Simulation summary

At the rev-vdW-DF2 level, the band of the Si-C stretch of CH3 bonded to Si (one mode per cell) at the reacting site before the step SiMe3* → SiMe2* + Me* (earlier: SiMe3(NMe2) dissociates at its bond to NMe2) on clean (0001) surface of ruthenium (1.0 nm² cell) (remark: such values missed their lab check in r2SCAN+rVV10) shows a wave number (harmonic) of 644 cm⁻¹.
According to ωB97M-V/SMD//B3LYP-D4, aqueous HF2⁻ + Sn(OH)3-OSn(OH)3 (SnO2 cluster model), fourth transition state of Sn-O bond cleavage (no further explicit waters, etchant at 1 mol/L, a path on which the metal first binds the new group; at this point: Sn-O breaks) has a Wiberg index of the scissile Sn–O bond to the leaving group of 0.04, an IAO partial charge of the central Sn of 2.04 e and an IAO charge q(O) of the leaving atom of -0.92 e.
At the HSE06 level, a nearest-neighbor Li_i–Fe_Ga pair in GaN (gallium nitride) (charge +1, spin 5/2, about Cs symmetry, nucleus: N with 3 Ga at 1.94 to 1.95 Å and 1 Fe at 1.97 Å, 1.97 Å from the atom with the most spin) shows an a_iso(¹⁴N) of 5.12 MHz, a ¹⁴N dipolar HFCC A_dip (A∥ = A_iso + 2A_dip) of 0.96 MHz, a ¹⁴N NQCC of -0.67 MHz, an EFG asymmetry parameter η of 0.05, a N↑ − N↓ in the atom's Voronoi cell of 0.167 electrons and an atomic s spin population ρs (PAW sphere) of 0.010 electrons.
According to harmonic transition-state theory on rev-vdW-DF2, decomposition of adsorbed CCHCCCHCHCC to adsorbed CHCCCHCHCC and adsorbed atomic carbon on the Rh(100) surface (remark: this method missed its lab check on barriers; close to its periodic image, so may depend on the cell's size) has a decadic logarithm of the forward rate coefficient in s⁻¹ at 200 °C of 2.4, a decadic logarithm of the forward rate coefficient in s⁻¹ at 300 °C of 4.2, a decadic logarithm of the forward rate coefficient in s⁻¹ at 400 °C of 5.4 and a log10 of the backward rate constant in site⁻¹ s⁻¹ at 300 °C and unit coverages of -1.1.
At the rev-vdW-DF2//r²SCAN+rVV10 level, the reaction O-H* + Ta(NMe2)5 → O-Ta(NMe2)4* + HNMe2 (first ligand exchange) on chlorinated α-Al2O3(0001), with 5.1 terminal Cl and 5.1 bridging OH per nm² (1.37 nm² cell) (remark: not checked against measurements; other bonds change too) shows a reaction energy with both reactants and products at infinite separation of -0.20 eV, a reaction energy to the adsorbed product state, referenced to the separated reactants, before desorption of -0.71 eV and an energy required to desorb the gaseous product of 0.52 eV.
At the TASK level, N_O defect near the interface between amorphous SiO2 and the amorphous InGaZnO4 beneath it (3.0 Å into the amorphous InGaZnO4 from interface 1, at a site bonded to 1 Ga + 1 In + 2 Zn) (remark: one site in one model; includes a wider rearrangement of the stack; not converged with the cell's size; an unsure charge correction; the same calculation in HSE06 missed its lab check) shows a (+5/-1) charge transition level above the VBM of amorphous InGaZnO4 of 1.40 eV.
According to r²SCAN+rVV10//rev-vdW-DF2, the surface step SiH3N(CH3)2(ads) → N(CH3)2(ads) + SiH3(ads) on Ni/Si-terminated NiSi(111) with a preadsorbed iPr-amd coverage of 1.3 nm⁻² (1.54 nm² cell, iPr-amd: N,N'-diisopropylacetamidinate) (remark: the same calculation in rev-vdW-DF2 missed its lab check on clean surfaces' barriers; only an estimate, as no saddle converged) has an Ea,app (from the gas-phase reactant) of -0.72 eV.
According to r2SCAN, a nearest-neighbor Li_i–C_As pair in GaAs (gallium arsenide) (charge 0) has a mean QTAIM charge q(Ga) of 3 atoms 5.5 Å from the centre of the defect of 0.68 e.